First-principles data

Calculations on Ta16AlGa (C2/m) (at 7.5 GPa) with r2SCAN yield a DOS near E_F (about ±0.4 eV) of 0.887 states/eV per atom.

With r2SCAN, we obtain for intermetallic MnFe3Ni12 (P4/mmm) (uniaxially strained by -0.5% along [110]) a DOS near E_F (about ±0.4 eV) of 0.547 states/eV per atom, a near-E_F spin polarization of -47.11 %, a max. atomic spin moment m_s of 3.653 Bohr magnetons, an energy relative to the unstrained structure of 0.258 meV per atom and a σ (uniaxial, tension positive) of -1.494 GPa.

Calculations on intermetallic LaFe2Ga (P63/mmc) (↑↓↑↓ spin stacking of (11-20) planes) with PBEsol yield a DOS near E_F (about ±0.4 eV) of 1.194 states/eV per atom, a max. atomic spin moment m_s of 0.629 Bohr magnetons and an energy difference E − E(FM start) of 65.88 meV per Fe atom.

Calculations on intermetallic Ru4Rh2NiAl7 (C2/m) (P = 9 GPa) with HISS yield a DOS near E_F (about ±0.4 eV) of 0.177 states/eV per atom.